{"formula": "ZrTa2Al4 (101) surface", "sg": "I4/mmm", "case": "4.2 Å slab", "xc": "HSE06", "DOS near E_F (about ±0.2 eV) [states/eV per atom]": 0.655}
{"formula": "Nb2V2C3", "sg": "R3m", "case": "N_{C} (site 1 of 3), on 1 of 12 sublattice sites", "xc": "MACE-MPA-0 (machine-learned potential)", "ΔE_sub [eV]": -0.8}
{"formula": "Pb4Sn3S7", "sg": "Cm", "case": "I substituting for S (site 2 of 7), 1 in 21", "xc": "HSE06", "calculated largest spacing between adjacent energy levels near the Fermi level [eV]": 0.427, "calculated gap between the highest occupied and lowest unoccupied levels [eV]": 0.000}
{"formula": "Sn2GeSi3N8", "sg": "C2/m", "case": "Sb_{Si} (6-fold site), on 1 of 6 sublattice sites", "xc": "r²SCAN", "remark": "doubtful", "ΔE_sub [eV]": 4.5}
{"formula": "Y2RuIn3", "sg": "P63/mmc", "xc": "PET-MAD-S 1.6 (machine-learned potential)", "formation energy [eV/atom]": -0.5}
{"formula": "Mg5Zn3", "sg": "C2/m", "case": "Ga_{Zn} (next to 8 Mg and 4 Zn), on 1 of 12 sublattice sites", "xc": "optB88-vdW", "remark": "doubtful: it includes the strain energy of another functional's geometry", "ΔE_sub [eV]": 0.0}
{"formula": "Ti5Mn4Co (110) surface", "sg": "P4/mmm", "case": "6.2 Å slab", "xc": "r²SCAN+rVV10", "remark": "doubtful", "net magnetic moment μ [μ_B/atom]": 0.7}
{"formula": "MgCd6ZnS8", "sg": "P-42m", "case": "Mg_{Cd}× (site 1 of 3), 32 atoms/cell", "xc": "r²SCAN+D4", "calculated largest spacing between adjacent energy levels near the Fermi level [eV]": 2.025, "calculated gap between the highest occupied and lowest unoccupied levels [eV]": 2.025}
{"formula": "YPdNiIn", "sg": "F-43m", "case": "(110) surface, 7.0 Å film", "xc": "r²SCAN", "average nearest-neighbour interatomic distance [Å]": 2.712, "film thickness (nucleus to nucleus) [Å]": 4.870, "minimum interatomic distance [Å]": 2.606}
{"formula": "SnGe4CSi2", "sg": "P1", "xc": "RPA@r²SCAN", "formation energy [eV/atom]": 0.2}
{"formula": "Rb2TeO2F4", "sg": "C2/m", "xc": "r²SCAN", "remark": "doubtful", "reciprocal of the direction-averaged inverse hole effective mass [m0]": 4.615}
{"formula": "Sc8ZrN6", "sg": "R-3", "xc": "PBEsol", "DOS near E_F (about ±0.4 eV) [states/eV per atom]": 0.360}
{"formula": "Si2CGe", "sg": "Cm", "case": "neutral Si vacancy (site 6 of 8), 48-atom cell", "xc": "r²SCAN+D3(BJ)+SOC", "DOS near E_F (about ±0.4 eV) [states/eV per atom]": 0.199}
{"formula": "triiron silicide", "sg": "Fm-3m", "case": "Au_{Si}, on 1 of 8 sublattice sites", "xc": "HSE06", "remark": "doubtful: it includes the strain energy of another functional's geometry", "ΔE_sub [eV]": 0.8}
{"formula": "Ti10Sn7 (10-11) surface", "sg": "P-31m", "case": "8.7 Å slab", "xc": "r²SCAN", "DOS near E_F (about ±0.2 eV) [states/eV per atom]": 1.004}
{"formula": "Ti6N2O", "sg": "P-31m", "case": "(10-10) surface, 8.9 Å film", "xc": "HSE06", "DOS near E_F (about ±0.2 eV) [states/eV per atom]": 0.409}